We ran RPBE//r2SCAN+rVV10 on 4H-SiC(11-20), clean before adsorbing 29.8 O nm⁻² (1.07 nm² cell) (remark: a rebuilt layer, which a real surface needn't reach; r2SCAN+rVV10 missed its lab check on level shifts) and found that its E_vac(modified) − E_vac(unmodified), each relative to the potential deep in the slab is 1.33 eV.

When F-covered InP(110) at a coverage of 20.4 F atoms/nm², starting from the clean surface (1.47 nm² cell) is calculated with rev-vdW-DF2//r2SCAN+rVV10 (remark: a rebuilt layer, which a real surface needn't reach; r2SCAN+rVV10 missed its lab check on level shifts), the E_vac(modified) − E_vac(unmodified), each relative to the potential deep in the slab is 1.10 eV.

When reconstructed bare β-Si3N4(0001) after substitution of Br for N (0.7 N sites per nm², 3 Br per site) (1.50 nm² cell) is calculated with r2SCAN+rVV10 (remark: a rebuilt layer, which a real surface needn't reach), the E_vac(modified) − E_vac(unmodified), each relative to the potential deep in the slab is 0.16 eV.

We ran r2SCAN+rVV10 on AlN(0001) with 75% of the surface Al atoms terminated by NH2 and 25% by NH3, after replacement of 9.0 NH2/nm² with Br (1.00 nm² cell) (remark: a rebuilt layer, which a real surface needn't reach; the polar slab has an unscreened field) and found that its E_vac(modified) − E_vac(unmodified), each relative to the potential deep in the slab is 3.19 eV.

When a rearranged form of hydroxylated hexagonal La2O3(0001), with OH, after adsorbing 5.0 HF per nm² (1.20 nm² cell) is calculated with HSE06//r2SCAN+rVV10 (remark: a rebuilt layer, which a real surface needn't reach), the E_vac(modified) − E_vac(unmodified), each relative to the potential deep in the slab is 0.89 eV.

When OH/H-terminated GaN(10-10) (OH on every top Ga, H on every top N) with 8.1 HCl nm⁻² adsorbed (0.99 nm² cell) is calculated with HSE06//r2SCAN+rVV10 (remark: a rebuilt layer, which a real surface needn't reach), the E_vac(modified) − E_vac(unmodified), each relative to the potential deep in the slab is 1.81 eV.

We ran rev-vdW-DF2//r2SCAN+rVV10 on initially bare GaAs(110), after adsorbing 8.9 Br per nm² (1.35 nm² cell) (remark: a rebuilt layer, which a real surface needn't reach; r2SCAN+rVV10 missed its lab check on level shifts) and found that its E_vac(modified) − E_vac(unmodified), each relative to the potential deep in the slab is 0.78 eV.

We ran RPBE//r2SCAN+rVV10 on O/Cl-Ge(111) (one Cl atop every surface Ge, 7.2 O per nm²) (1.25 nm² cell) (remark: a rebuilt layer, which a real surface needn't reach; r2SCAN+rVV10 missed its lab check on level shifts) and found that its E_vac(modified) − E_vac(unmodified), each relative to the potential deep in the slab is 0.13 eV.